[rVV10] Bi₂BaO₄ (No. 12), (100) biaxial strain, ε = +1.2%: wavenumber of the lowest-lying optical phonon at the Brillouin zone centre (negative if imaginary) = 40.03 cm⁻¹
[GGA-PBEsol] MgAg4Sn (F-43m), on the lattice of MgCu4Sn: wavenumber of the lowest-lying optical phonon at the Brillouin zone centre (negative if imaginary) = -108.2 cm⁻¹